Rh3Al(0001) surface in P63/mmc, film 8.6 angstroms in thickness by BLYP -> density of electronic states g(E) within roughly 0.2 eV on either side of the Fermi level 1.181 states/eV per atom
InGaAl2O6 in R3, neutral v(Al) defect (site 2 of 2), calculated in a cell of 40 atoms by DFT-PBEsol -> net spin magnetic moment per cell 3 μ_B, maximum atom-resolved spin moment 0.321 μ_B